Calculated properties

Formula	Symmetry	Case	Functional	Remark	Result
CH3OH(ads) → CH3(ads) + OH(ads) on CoSi2(111) with Si termination	-	-	optB88-vdW//rev-vdW-DF2	the same calculation in rev-vdW-DF2 missed its lab check	energy barrier for the surface reaction from the adsorbed initial state 1.05 eV; E_TS − E(gas-phase reactant) 0.49 eV
the gas-phase dissociation [CuBr]2 → CuBr + CuBr	-	-	CCSD(T)//ωB97X-D3(BJ)	not checked against measurements	0 K bond dissociation energy 2.44 eV
beta-silicon nitride	-	C interstitial defect, net spin 1 μB at charge -3 and 0 μB at charge -4, in a metastable form at charge -3	HISS	one charge is never the lowest (negative U); the same atoms are lower as another defect; an unsure charge correction; this method missed its lab check	transition level ε(3-/4-) measured from the VBM 4.57 eV; transition level ε(3-/4-) measured down from the CBM 2.05 eV
HiPr-amd adsorbed on Co(0001)	-	HiPr-amd: N,N'-diisopropylacetamidine	detailed balance with unit sticking on rev-vdW-DF2	this method missed its lab check on binding energies	log10 k_des (s⁻¹) at 200 °C 5.0; log10 k_des (s⁻¹) at 300 °C 7.7; log10 k_des (s⁻¹) at 400 °C 9.6
tin atom replacing selenium in a free-standing 2H-MoSe2 monolayer	-	-	dielectric-dependent range-separated hybrid r2SCAN	a charge is only barely stable	ground-state charge for electron chemical potential at midgap 0.00 e; maximum stable defect charge q_max 1 e; smallest stable q (signed) -2 e
TaSn2	Fddd	r2SCAN structure, axes a < b < c	r2SCAN with spin–orbit coupling + Boltzmann transport with a constant relaxation time	the same calculation in r2SCAN missed its lab check on Hall coefficients for a constant mean free path	normal Hall coefficient at 295 K (low field along a, negative for n-type conduction) -4.48 ×10⁻¹⁰ m³/C; ordinary Hall effect (OHE) coefficient in a weak b-axis magnetic field at 295 K (negative for electrons) -4.25 ×10⁻¹⁰ m³/C; ordinary weak-field Hall coefficient at 295 K with the field along the c axis (negative for electron-like carriers) -2.87 ×10⁻¹⁰ m³/C; orientationally averaged weak-field ordinary Hall coefficient at 295 K -3.87 ×10⁻¹⁰ m³/C
the Ta vacancy on Si/Ta-terminated CuAl2-type Ta2Si(101)	-	ideal cut, lowest-energy termination	PBEsol	the same calculation in r2SCAN missed its lab check on pure metals' adatoms; this ideal face wouldn't be stable in equilibrium	E_m (∥ [-1-11]) 2.54 eV; diffusion activation energy Q = E_f + E_m along [-1-11], stoichiometric crystal at 300 °C 2.74 eV
isolated neutral Cr–Te diatomic system	-	lowest electronic state found, spin-unrestricted	scalar-relativistic PBE0	unlike r2SCAN's	difference between the numbers of majority- and minority-spin electrons at 0.3 Å 2
Ti(OMe)4 adsorbed on fluorinated α-Al2O3(0001), with 15.3 bridging F per nm²	-	coverage 0.73 per nm², intact	ωB97M-V//r2SCAN+rVV10	not checked against measurements; counts from the monomer, though the vapour can be largely dimers	binding energy to the surface (negative if bound) -0.59 eV
clean (110) surface of NiAl	-	surface Al atom (bonded to 6 Ni and 4 Al, and to Cl of the adsorbate; level with the adsorbate-free surface's top heavy atom; one of 3 alike) beside reacted PCl3 (split into P (on Al and Ni) and 3 × Cl (on Al and Ni)), coverage 1.08 per nm²	PBEsol ΔSCF on r2SCAN+rVV10 geometries	its lab check passed, but had no case like this; its calibration, in a metal, may not carry over; other products may be lower	Al 2p3/2 binding energy (referenced to the Fermi level, calibrated to one measured line) 72.83 eV
gas-phase reaction Hf(N(CH3)2)3Cp + HOSiH2OSiH2OH → Hf(OSiH2OSiH2OH)(N(CH3)2)2Cp + HN(CH3)2	-	second reactant: a molecular model of a pair of neighbouring silanols; surface modeled: silica	r2SCAN-D4//ωB97X-D3(BJ)	not checked against measurements	heat of reaction ΔH at 298 K -129.1 kJ/mol
ruthenium (Ru)	#225	Pt substituting for Ru at the (111) coherent twin boundary	RPBE on r2SCAN geometries	not checked against measurements; the reference site may not be converged	segregation energy at the site closest to the fault plane (negative = bound) 0.281 eV; segregation energy at the lowest-energy site near the fault (negative = bound) -0.027 eV
SiCl2F(ads) → SiClF(ads) + Cl(ads) on Si-terminated NbSi2(10-12)	-	-	r2SCAN+rVV10//rev-vdW-DF2	the same calculation in rev-vdW-DF2 missed its lab check	energy barrier for the surface reaction from the adsorbed initial state 0.15 eV
clean Si0.5Ge0.5(001)-(2×1) with a_in-plane = a_Si (ε = −2.0%)	-	reaction AsH3(g) → AsH2* + H* (dissociative adsorption; AsH2 goes to the Ge atom and H to the Si atom) at the two atoms of one dimer (bare Si and bare Ge), 2.36 nm² cell	r2SCAN+rVV10	one random arrangement of the alloy	R(As-Ge) in the transition-state geometry, new bond 2.65 angstrom; R(H-Si) in the transition-state geometry, new bond 2.11 angstrom; TS bond length of the As–H bond that is cleaved 1.87 angstrom; lower bound on ν_imag at the transition state 728 1/cm
otherwise H-covered Si(001)-2×1	-	reaction SiH2Cl* + H* → SiH2* + HCl(g) (elimination from an adsorbed fragment; the group's Cl leaves with the other site's H, and its Si atom bonds to that site) at neighbouring atoms of two dimers in one row (Si-SiH2Cl and Si-H), 2.36 nm² cell	transition-state theory on ωB97M-V//r2SCAN+rVV10 with a CCSD(T) cluster correction	not checked against measurements	log10 of the rate constant in s⁻¹ from the start of the path at 400 °C -10.5; log10 of the rate constant in s⁻¹ from the start of the path at 600 °C -5.0; log10 of the rate constant in s⁻¹ from the start of the path at 800 °C -1.6; log10 of the rate constant in s⁻¹ from the start of the path at 1000 °C 0.8
freestanding (010)-oriented HfO2 thin film 6 cation layers thick, cut from the ferroelectric orthorhombic Pca2_1 phase	-	polar axis c, in-plane lattice relaxed, with areas as cut, bare	r2SCAN+rVV10	not checked against measurements; the k-mesh can miss a band edge	average ionization potential of the two surfaces 7.49 eV; E_ea averaged over the two sides 3.20 eV; calculated electronic band gap (counting any surface states) 4.3 eV
Mo (110), bare	-	reaction MoCl5 → MoCl4* + Cl* at a full inhibitor layer of benzenethiol (bound by PhSH → C6H5* + S* + ½ H2; 2.0 per nm²), less one molecule per cell,, 1.54 nm² cell	rev-vdW-DF2//r2SCAN+rVV10	not checked against measurements; other bonds change too	reaction energy before product desorption, relative to the separated reactants -6.66 eV
reaction PH* → H* + P* on Ni/Si-terminated NiSi(010) (axes b < a < c)	-	-	rev-vdW-DF2	-	P–H distance in the transition state, breaking bond 1.83 angstrom; absolute value of the transition-state imaginary frequency, frozen slab 595 1/cm; total net Bader charge of the adsorbed species in the TS geometry -0.83 e; E_ZPE(TS) − E_ZPE(IS) -0.08 eV
gaseous (diethylamino)trimethylsilane (SiMe3(NEt2))	-	C atom (bonded to 3 H and Si; one of 3 alike), isolated molecule	PBEsol ΔSCF on r2SCAN+rVV10 geometries	-	C 1s binding energy (referenced to the vacuum level, calibrated to one measured line) 289.61 eV; C 1s BE shift from C with 4 bonded H neighbors in CH4 vapor -1.23 eV
lanthana (La2O3)	#164	A-type structure, in tension along [10-10], other stresses relaxed	r2SCAN	-	lateral strain normal to both the tensile axis and [-12-10] at 15% elongation -1.4 %; lateral strain normal to both the tensile axis and [-12-10] at 17.5% elongation -1.6 %; lateral strain normal to both the tensile axis and [-12-10] at 20% elongation -2.2 %; lateral strain normal to both the tensile axis and [-12-10] at 22.5% elongation -3.3 %; lateral strain normal to both the tensile axis and [-12-10] at 24% elongation -4.5 %; lateral strain normal to both the tensile axis and [-12-10] at 25% elongation -5.3 %
bare W(110)	-	ordered monolayer of the alkyne C6H10 (R-C≡CH → RCC* + ½ H2, R = butyl), 4.72 molecules per nm², 1 per cell	r2SCAN+rVV10 on rev-vdW-DF2 geometries	this kind of calculation missed its lab check; such changes were mostly too negative	work function difference (coated minus uncoated) -1.25 eV
a Si dangling bond (backed by two O and one Si) near the interface of SiO2 on Si(001) (model 2)	-	0.9 Å into the amorphous SiO2 from interface 1, total charge 0, reaction: Si-H + HF → Si-F + H2	r2SCAN+rVV10	one path at one site in one model; not checked against measurements	activation energy of the reverse reaction 2.58 eV
5-layer stack of BN in Ab Ca Bc Ca Ab stacking	-	sites lettered from the bottom, anions in capitals	optB86b-vdW	not checked against measurements	difference in mean electrostatic potential at the atomic sites (layer 2 minus layer 1, counted from the bottom) -117.9 mV; difference in mean electrostatic potential at the atomic sites (layer 3 minus layer 2, counted from the bottom) -139.4 mV; difference in mean electrostatic potential at the atomic sites (layer 4 minus layer 3, counted from the bottom) 139.4 mV; difference in mean electrostatic potential at the atomic sites (layer 5 minus layer 4, counted from the bottom) 117.9 mV
surface dissociation step H2(ad) → 2 H(ad) on iridium(111)	-	-	rev-vdW-DF2	a stray imaginary mode, so a lower structure may lie near; the saddle is mainly another motion than the bond's breaking	H–H distance at the transition state (breaking bond) 0.76 angstrom; absolute value of the transition-state imaginary frequency, frozen slab 268 1/cm; total net Bader charge of the adsorbed species in the TS geometry 0.01 e; E_ZPE(TS) − E_ZPE(IS) 0.01 eV
reaction [Cu(H2O)4]⁺ + C6H12NO4⁻ ⇌ [Cu(C6H12NO4)(H2O)] + 3 H2O in aqueous solution	-	ligand, in any protonation state: bicinate	ωB97M-V/SMD//B3LYP-D4 with 12 explicit outer waters plus a DLPNO-CCSD(T) correction found without them	the same calculation in ωB97M-V/SMD missed its lab check; the method's mean absolute error on like measurements is 2.3 log units	log10 K_assoc at T = 25 °C 7.8
a-InGaZnO (In:Ga:Zn = 4:1:1)	-	In atom (neighbours O at 2.05, 2.05, 2.23 and 2.32 Å; H at 1.86 Å; nearest metal In at 3.14 Å; 1.86 Å from the defect) at an O vacancy holding two H (charge +2; as one H on metal and a hydroxyl; the missing O was bonded to 4 In; nearest metals In at 2.1 Å, In at 2.2 Å, In at 2.3 Å, In at 2.7 Å and In at 3.6 Å)	r2SCAN ΔSCF	not checked against measurements; a learned potential made the glass; includes a lasting rearrangement of the glass; without the cell's charged background, about 0.2 eV higher per unit of positive charge	XPS chemical shift ΔE_b of the In 3d level relative to its mean in the defect-free film 0.45 eV
reaction CH3* → CH2* + H* on Si-terminated ZrSi2(021) (axes c < a < b)	-	-	harmonic transition-state theory on rev-vdW-DF2	this method missed its lab check on barriers	base-10 logarithm of the forward reaction rate constant in s⁻¹ at 200 °C 3.0; base-10 logarithm of the forward reaction rate constant in s⁻¹ at 300 °C 4.7; base-10 logarithm of the forward reaction rate constant in s⁻¹ at 400 °C 5.9; log₁₀(k_−1/s⁻¹), reverse step, per site with θ = 1 for each reacting adsorbate, T = 300 °C 6.6
a-InGaZnO (In:Ga:Zn = 3:1:2)	-	O atom (bonded to 3 In and 1 Ga at 1.94 to 2.29 Å), defect-free, quenched sample 6	r2SCAN	such values missed their lab check; a learned potential made the glass	C_Q(¹⁷O) 2.22 MHz; η_Q 0.76
isolated neutral Zr–Tl diatomic system	-	lowest electronic state found, relative to the separate atoms	scalar-relativistic Hartree-Fock	not checked against measurements	pair potential V(r) at r = 0.35 Å 10901.2 eV; pair potential V(r) at r = 0.4 Å 7511.8 eV; pair potential V(r) at r = 0.45 Å 5255.1 eV; pair potential V(r) at r = 0.5 Å 3751.9 eV; pair potential V(r) at r = 0.6 Å 2062.5 eV; pair potential V(r) at r = 0.7 Å 1213.3 eV
gas-phase ion-pair formation e⁻ + SbPhCl2 → SbCl2⁻ + Ph⁺ + e⁻	-	-	B2GP-PLYP-D3(BJ)//ωB97X-D3(BJ)	not checked against measurements; a ground state's spin is unsure	0 K thermochemical threshold energy 9.35 eV
aqueous reaction of H2SO4 with Si(NH2)2F–NHSiH3 (a molecular model of silicon nitride) to cleave the Si–N linkage	-	3 further explicit waters, etchant at 1 mol/L, its parts already together, associative path	r2SCAN-D4/SMD//B3LYP-D4	this method missed its lab check; probably overstates the barrier, as another protonated group would leave first; ωB97M-V's Si-N barriers are far below those from measured etch rates	maximum Gibbs energy rise from the reactants or any minimum to a later transition state at 25 °C 33.9 kJ/mol; log10 of the per-bond transition state theory rate in s⁻¹ at 25 °C with 1 M preformed etchant complex 6.9
B2 ScCu	-	r2SCAN structure	HSE06	-	average Fermi velocity 7.14 ×10⁵ m/s